{"formula": "low-density a-InGaZnO4 (ρ = 5.24 g/cm³)", "case": "In atom (bonded to 5 O at 2.06 to 2.27 Å) (the lower in coupling of 2 such), quenched, defect-free, sample ID 5", "xc": "r²SCAN", "remark": "such values missed their lab check, which had only other elements; a learned potential made the glass", "¹¹⁵In NMR quadrupolar coupling parameter C_Q [MHz]": 106, "EFG tensor asymmetry": 0.83}